Computed values

[r2SCAN+SOC] Nb-Pt-Pd compound NbPt4Pd2 [C2/m], (100) surface plane, t_film = 8.7 Å: E_surf = 2.06 J/m²